First-principles data

Ti4MnIr, (110) film, about 8 Å thick by DFT-PBEsol => work function 4.27 eV
(100)-oriented TiVC surface (space group I-4m2), film 6.2 angstroms in thickness by DFT-HSE06 => work function 3.75 eV
(100)-oriented WPtNi2 surface (space group I-4m2), film 5.5 angstroms in thickness by vdW-DF-C09 => work function 4.78 eV
(010)-oriented BaCo2Ga5 surface (space group Immm), film 10.3 angstroms in thickness by DFT-r2SCAN => work function 3.83 eV
CrCo5 (space group Amm2), (010) surface, 3.7 Å film by DFT-r2SCAN (remark: doubtful) => work function 4.51 eV
(100)-oriented TiTa surface (space group Cmmm), film 6.9 angstroms in thickness by r²SCAN+SOC (remark: doubtful: the cells may differ in a second way, such as a distortion that only some of them made, so their differences needn't come from the stated change) => work function 4.77 eV
(010)-oriented ordered WGe0.5Si1.5 surface (space group Immm), film 4.0 angstroms in thickness by DFT (LDA) => work function 4.61 eV
NbVMn2, (110) slab, thickness ≈ 10 Å by BEEF-vdW => work function 4.69 eV
(110)-oriented Ca4Au5In surface (space group P4/mmm), film 7.6 angstroms in thickness by DFT-HSE06 => work function 3.12 eV
(10-11)-oriented Cu3Si2 surface (space group R-3m), film 4.6 angstroms in thickness by DFT-PBEsol => work function 4.34 eV
(010)-oriented Pd6Ag5Bi surface (space group Cmmm), film 6.2 angstroms in thickness by optB88-vdW => work function 5.06 eV
Fe2Pd6Ag, (001) slab, thickness: approx. 8 Å, indexing: ordered cell, substitution: Ni for outermost Fe by DFT-r2SCAN => work function 4.62 eV
(010)-oriented CoMnS3 surface (space group P21/m), film 8.2 angstroms in thickness by DFT-r2SCAN (remark: doubtful) => work function 5.41 eV
NbW8, (100) slab, thickness ≈ 10 Å, Mo substituted for the outermost W by DFT-PBEsol => work function 4.06 eV
(100)-oriented NiAuSn2 surface (space group Pmmn), film 7.7 angstroms in thickness by DFT (LDA) => work function 4.64 eV
VSi2O6 (space group C2/c), (001) surface, 7.5 Å film by DFT-PBEsol => work function 7.15 eV
(001)-oriented Co2Pt3Ni4 surface (space group C2/m), film 11.1 angstroms in thickness by DFT-PBEsol => work function 5.15 eV
AuAg4, (10-11) film, about 10 Å thick ({733} on the underlying cubic axes), with In for the outermost Ag by DFT-r2SCAN (remark: doubtful) => work function 4.31 eV
(10-10)-oriented ScRhAs surface (space group P-62m), film 5.7 angstroms in thickness by DFT-r2SCAN => work function 3.64 eV
Ti2RhSi2 (space group P4/mbm), (100) surface, 9.1 Å film by r²SCAN+SOC => work function 4.17 eV
(10-10)-oriented In2Sn7 surface (space group P-31m), film 19.7 angstroms in thickness by DFT-HSE06 => work function 3.98 eV
AuSn4, (010) slab, thickness ≈ 12 Å by DFT (LDA) => work function 4.21 eV
TiPtSe4, Ta_Ti defect in a sheet, 1/6 substitution by DFT-HSE06 => work function 4.57 eV
CaMg5Sn6, (010) slab, thickness ≈ 14 Å, indexed as {110} in the underlying tetragonal cell, Zn substituted for the outermost Mg by WC => work function 4.21 eV
(11-20)-oriented Zr4CuC2N surface (space group R-3m), film 6.6 angstroms in thickness by DFT-PBEsol => work function 3.08 eV
NaAlP2Se6, neutral V_Na defect in a sheet, cell size N_atoms = 40 by WC => work function 6.05 eV
(11-20)-oriented TiIrGe surface (space group P-6m2), film 4.2 angstroms in thickness by HSEsol (remark: doubtful) => work function 4.63 eV
(001)-oriented HfZrCuSi4 surface (space group Cmcm), film 9.1 angstroms in thickness by HISS => work function 4.47 eV
SrZn2Al5 (space group Immm), (010) surface, 14.6 Å film by r²SCAN+D4 => work function 4.00 eV
(010)-oriented Rh2B surface (space group Pnma), film 5.7 angstroms in thickness by HISS+SOC => work function 4.94 eV
(110)-oriented NbCr surface (space group Pm-3m), film 4.3 angstroms in thickness by DFT-PBEsol => work function 4.46 eV
(0001)-oriented Mn3Co surface (space group P63/mmc), film 7.8 angstroms in thickness by DFT-PBEsol => work function 5.13 eV